With r²SCAN+rVV10, we obtain for the band of the bend of OH bonded to Hf and Si (one mode per cell) at the reacting site before the step O-HfCl3* + O → O-HfOCl2* + Cl (earlier: HfCl4 binds at O-H and loses Cl as HCl) on α-cristobalite SiO₂(101) slab bearing 4.9 single silanols (≡Si-OH) per square nanometer of surface (1.6 nm² cell) (remark: not checked against measurements) a per-cell infrared absorption intensity for light polarized normal to the surface of 140 km/mol.

Calculations on Pdᵢ in MgAl₂O₄ spinel in Fd3̄m (in the growth that favours it most, with chemical potentials relative to the elements of 0 eV for Pd) with r²SCAN with HSE06 band edges (remark: a lower state may be missing; an unsure finite-size correction; not checked against measurements) yield a formation energy at the VBM for charge state +3 of -1.35 eV.

Calculations on aqueous Si-O bond rupture in the Si(NH₂)₂(OH)-OSiH₃ cluster model of Si oxynitride with H₃PO₄ and H₃O⁺ as co-reactants (3 further explicit waters, etchant at 1 mol/L, its parts already together, associative path) with r²SCAN-D4/SMD//B3LYP-D4 (remark: this method missed its lab check; the change with temperature is unreliable; probably overstates the barrier, as another protonated group would leave first) yield a common logarithm of the transition-state theory (TST) rate per bond per second with 1 molar pre-associated etchant at 80 °C of 5.7 and a common logarithm of the transition-state theory (TST) rate per bond per second with 1 molar pre-associated etchant at 160 °C of 6.8.

With r²SCAN, we obtain for the Si_Hf–Si_Hf complex in m-HfO₂ (net spin 1 μB at charge +1 and 0 μB at charge 0) (remark: the host also self-traps holes; such energies were too low in their lab check) a vertical photoionization energy for hole emission from charge state +1 of 1.76 eV.

With GGA-PBEsol, we obtain for layered hexagonal (held flat) Zn0.67Mg0.33O with Hf on 4.17% of the cation sites and compensating vacancies on 4.17% of the cation sites (stress-free, one quasi-random Zn28Mg16Hf2O48 cell) (remark: not checked against measurements) an energy relative to the wurtzite phase of 22.0 meV per formula unit.

Calculations on gaseous Ni(SiH3)(dmap) (dmap: 1-dimethylamino-2-propoxide) with ωB97M-V//ωB97X-D3(BJ) yield a multiplicity of the electronic ground state of 3.

With LDA, we obtain for wurtzite AlN with Ca on 8.33% of the cation sites and Ti on 8.33% of the cation sites ((0001) film at +1% biaxial strain, one quasi-random Al40Ca4Ti4N48 cell, lowest unconstrained path found for polarization reversal in 48 formula units) (remark: not checked against measurements) a ferroelectric switching barrier of 69.4 meV per formula unit.

With r²SCAN with a full core hole, we obtain for an O atom (neighbours Zn at 1.94 Å (which has 4 O), In at 2.10 Å (6 O), In at 2.13 Å (6 O), In at 2.32 Å (6 O)) in amorphous In-Ga-Zn-O (In:Ga:Zn = 2:1:3) (defect-free, quenched sample 1, 1 eV broadening, energy scale calibrated to ZnO's measured peak) (remark: not checked against measurements; a learned potential made the glass) an absolute height of the 1st of 3 peaks in the oxygen K-edge absorption spectrum of 0.96 Mb, an O K-edge absorption cross section at the 2nd of 3 peaks of 0.96 Mb and a maximum cross-section of the 3rd of 3 peaks in the O K-edge absorption spectrum of 0.32 Mb.

Calculations on the S_P–Cd_Ga complex in GaP (charge 0, atom: Cd with 3 P at 2.48 Å and 1 S at 2.61 Å, part of the defect) with HSE06 ΔSCF on r²SCAN geometries (remark: such values missed their lab check, which had only other elements; one k-point can split like atoms by about 0.3 eV) yield a Cd 3d BE shift referenced to the cadmium-on-gallium defect with charge -1 of 0.61 eV.

With transition-state theory on RPBE-D3(0) on r²SCAN+rVV10 geometries, we obtain for unsupported defect-free monolayer hexagonal BN carrying a single silicon atom (remark: not checked against measurements; bonds of the sheet break open; the atom probably desorbs more easily than it passes; assumes that the spin changes freely; rough, by a factor of ten or more; no tunnelling) a log₁₀(k/s⁻¹) for through-sheet barrier crossing from the landing site at 25 °C of -72.5 and a log₁₀(k/s⁻¹) for through-sheet barrier crossing from the landing site at 400 °C of -25.8.

With GGA-PBEsol, we obtain for antipolar o-Hf₀.₅Zr₀.₅O₂ (Pbca) (clamped to the polar phase's (101) plane at -1% biaxial strain, in its own lowest orientation, one quasi-random Hf16Zr16O64 cell) (remark: not checked against measurements) a smallest pseudocubic lattice constant of 4.984 angstrom, an intermediate pseudocubic lattice constant of 5.049 angstrom and a longest edge of the pseudocubic cell of 5.226 angstrom.

With r²SCAN-D4//ωB97X-D3(BJ), we obtain for the reactant complex of the gas-phase abstraction TiBr4 + GeH3 → TiBr3 + GeH3Br (doublet) (remark: not checked against measurements) a relative enthalpy ΔH at 298 K (isolated reactants taken as zero) of -2.5 kJ/mol.